First-principles data

Mo$_3$S$_4$Se$_4$W (P3m1, No. 156), under uniaxial strain of -1.5% in the [11-20] direction by PBE+D3(BJ) => a 3.207 Å, lattice constant c 24.91 Å, density 6.918 g cm⁻³, average nearest-neighbour interatomic distance 2.448 Å, minimum first-shell distance around Mo 2.396 Å, distance from Mo to its farthest first-shell neighbor 2.527 Å
MgCd2ZnO4 (Cm), at 5 GPa by PBEsol => a 12.57 Å, unit-cell parameter b 3.337 Å, lattice constant c 5.742 Å, density 5.861 g cm⁻³, average nearest-neighbour interatomic distance 1.995 Å, minimum first-shell distance around Zn 1.925 Å
C$_5$Ta$_4$Zr (R-3m, No. 166), (0001) in-plane biaxial strain of -3% by PBEsol => a 3.072 Å, lattice constant c 39.72 Å, density 13.43 g cm⁻³, average nearest-neighbour interatomic distance 2.201 Å, minimum first-shell distance around C 2.182 Å, distance from C to its farthest first-shell neighbor 2.280 Å
Pb$_2$S$_6$SnTi (Amm2, No. 38) by PBEsol => a 8.110 Å, unit-cell parameter b 7.281 Å, lattice constant c 9.175 Å, density 4.741 g cm⁻³, average nearest-neighbour interatomic distance 2.410 Å